[HSE06 hybrid DFT] c-BN, (V_B–Hᵢ) defect complex, charge 0, spin 1, about C3v symmetry, nucleus: N with 3 B at 1.51 to 1.53 Å, with the most spin, mean of 3 alike: principal ¹⁴N hyperfine value (smallest in size) = 7.43 MHz, principal ¹⁴N hyperfine value (middle in size) = 7.92 MHz, principal ¹⁴N hyperfine value (largest in size) = 49.9 MHz, core-polarization part of the isotropic ¹⁴N hyperfine coupling = -14.1 MHz
[r²SCAN on HSE06 geometries] β-Ga2O3 in C2/m, K on Ga's site, charge -1, spin 1/2, on the Ga site with 6 O at a mean 2.00 Å, about C1 symmetry, nucleus: Ga with 6 O at 1.93 to 2.08 Å, 3.26 Å from the atom with the most spin (remark: this charge is never the stable one; the isotropic part lacks core polarization; in a test radical the isotropic part was over 25% off the all-electron value): isotropic ⁶⁹Ga hyperfine coupling a = -17.1 MHz, axial ⁶⁹Ga hyperfine coupling b (A∥ = a + 2b) = 0.38 MHz
[HSE06 hybrid DFT] ordered In₀.₇₅Al₀.₂₅As in P4̄3m, Au_Al defect, an ordered alloy (remark: a lower state may be missing): zero phonon line (electron capture at charge 0) = 0.57 eV
[detailed balance with unit sticking on r²SCAN+rVV10//rev-vdW-DF2] adsorbed SiH₂Br₂ on Sc–Si-terminated ScSi(010) (lattice constants ordered c < a < b) (remark: the same calculation in rev-vdW-DF2 missed its lab check on binding energies; an adsorbate has partly split; some starts fell apart, so it may be short-lived): log10 of the desorption rate constant in s⁻¹ (200 °C) = -17.8, log10 of the desorption rate constant in s⁻¹ (300 °C) = -12.0, log10 of the desorption rate constant in s⁻¹ (400 °C) = -7.9
[HSE06 hybrid DFT] alpha-Al₂O₃ in R3̄c, Ni_Al defect, net spin 2 μB at charge -1 and 1 μB at charge -2: transition level above valence band (-1/-2) = 7.07 eV, transition level below conduction band (-1/-2) = 1.05 eV
[HSE06 ΔSCF on r²SCAN+rVV10 geometries] pristine GaAs (110) facet, surface Ga atom (bonded to 3 As, and to O of the adsorbate; 0.2 Å below the adsorbate-free surface's top heavy atom) beside the adsorbed product of the step H2O → OH* + H* (H2O dissociates at a bond to H), coverage 0.74 per nm² (remark: its lab check passed, but had no case like this; its calibration, in a metal, may not carry over; the product may have lower forms): core-level Ga 2p3/2 binding energy (from the vacuum level of the adsorbate-free surface, calibrated to one measured line) = 1121.63 eV
[PBEsol ΔSCF on r²SCAN+rVV10 geometries] (001)-oriented monoclinic ZrO₂ after surface hydroxylation (7.5 × 10¹⁴ OH/cm² in bridging sites), O atom (in C9H21O3Ti; bonded to C and Ti, and to Zr of the surface) of the adsorbed product of the step O-H* + Ti(OiPr)4 → O-Ti(OiPr)3* + iPrOH, coverage 0.93 per nm² (remark: not checked against measurements; the product may have lower forms): core-level O 1s binding-energy shift (relative to O bonded to C and Ti in gaseous Ti(OiPr)4) = -0.20 eV
[rev-vdW-DF2] elementary step CH₃OH* → CH₃O* + H* on CO-covered Ru(0001) with 5.9 preadsorbed CO per nm², 1.02 nm² cell: O-H distance in the transition state (breaking bond) = 1.49 Å, magnitude of the transition state's imaginary frequency (rigid slab) = 762 cm-1, net Bader charge on the adsorbate in the transition state = -0.28 e, zero-point correction to the forward barrier = -0.26 eV
[r²SCAN with a full core hole] amorphous In-Ga-O with In:Ga = 3:1, O atom (of a hydroxyl; neighbours In at 2.24 Å (which has 6 O), In at 2.40 Å (6 O), In at 2.47 Å (6 O); H at 0.977 Å; 0.98 Å from the defect) at interstitial H (charge +1; as a hydroxyl; nearest metals In at 2.4 Å, In at 2.6 Å, In at 2.6 Å, In at 2.8 Å and In at 2.9 Å) (remark: such values missed their lab check; a learned potential made the glass): shift of the onset of the O K-edge absorption (relative to the same atom without the defect) = 1.68 eV, shift of the centroid of the O K-edge absorption (relative to the same atom without the defect) = 0.88 eV
[r²SCAN+rVV10] siloxane-terminated α-quartz SiO₂(0001), bare, etch step (*O)4Si + HCl(g) → (*O)3SiCl + *OH (HCl breaking the Si-O back bond), 1.44 nm² cell: length of the new Si-Cl bond in the product = 2.01 Å, length of the new O-H bond in the product = 0.97 Å
[CCSD(T)//ωB97X-D3(BJ)] gas-phase dissociative ionization e⁻ + AsMe2Ph → AsMePh + CH3⁺ + 2 e⁻ (remark: not checked against measurements): thermochemical threshold energy at 0 K = 12.47 eV
[HISS] interstitial H in amorphous In-Sn-Zn oxide (In:Sn:Zn = 3:1:2), mean over sites, Fermi level at the conduction band minimum, against ½H2 (remark: a learned potential made the glass; not checked against measurements; some of its traps are shallow in r2SCAN, and may ionise in a larger cell): formation energy (charge -1) = 0.45 eV